w-ZnO with 12.5% Sc and 6.25% compensating vacancies on the cation sublattice, stress-free, one quasi-random Zn39Sc6O48 cell, uniform polarization reversal through the layered hexagonal structure by DFT-PBEsol → spontaneous polarization (half the charge switched along c) 69.6 μC/cm²
wz-AlN:Ga,Y with 8.33% Ga and 8.33% Y as percentages of all cation sites, stress-free, one quasi-random Al40Ga4Y4N48 cell, uniform polarization reversal through the layered hexagonal structure by DFT (LDA) → spontaneous polarization (half the charge switched along c) 129.2 μC/cm²
polar orthorhombic Hf0.5Zr0.5O2 (space group Pca2₁), (101) film at +3% biaxial strain, one quasi-random Hf16Zr16O64 cell, uniform polarization reversal with the polar and spacer layers swapping roles by DFT-PBEsol (remark: not checked against measurements) → spontaneous polarization (half the charge switched along c) 43.8 μC/cm²